Calculated properties

## TaVSe5 [Pmn21]
vdW-DF3-opt2 results
m<sub>e</sub>*: 1.13 m₀

## monoclinic ordered Sn<sub>0.25</sub>Ge<sub>0.5</sub>Si<sub>0.25</sub>O<sub>2</sub> [P2/m]
DFT (PBEsol) results
m<sub>e</sub>*: 0.26 m₀

## LaMnSbO6 [P312]
r²SCAN+rVV10 results
m<sub>e</sub>*: 1.30 m₀

## monoclinic AsSeCl [C2/m]
HSE12 results
m<sub>e</sub>*: 0.56 m₀

## Al5As2Sb3 [Cm]
MS2 results
remark: doubtful
m<sub>e</sub>*: 0.38 m₀

## tetragonal Cu<sub>2</sub>SrSiS<sub>4</sub> [I-42m]
N12 results
m<sub>e</sub>*: 0.28 m₀

## orthorhombic Ru<sub>5</sub>FeTi<sub>3</sub>Si<sub>3</sub> [Imm2]
HISS+SOC results
remark: doubtful
m<sub>e</sub>*: 0.41 m₀

## RbO4Br [Pnma]
PBEsol+D3(BJ) results
m<sub>e</sub>*: 0.77 m₀

## double half-Heusler InNi<sub>2</sub>Ti<sub>2</sub>Sb
HSEsol results
m<sub>e</sub>*: 0.50 m₀

## monoclinic GaFrS<sub>2</sub> [C2/c]
DFT (PBEsol) results
m<sub>e</sub>*: 0.26 m₀

## monoclinic SnBaS<sub>3</sub> [C2/m]
DFT (r2SCAN) results
remark: doubtful
m<sub>e</sub>*: 0.40 m₀

## orthorhombic PdRb<sub>2</sub>SSe [Cmc2<sub>1</sub>]
HISS results
m<sub>e</sub>*: 0.68 m₀